| Formula | Space group | Case | Functional | Remark | ω_max(Γ) [cm⁻¹] |
|---|---|---|---|---|---|
| ZrPtS3Te | P3m1 | (0001) in-plane biaxial strain of +1% | r2SCAN+D3(BJ) | without LO-TO splitting | 320 |
| BaIn2SnO6 | R3 | - | PBEsol | without LO-TO splitting | 633 |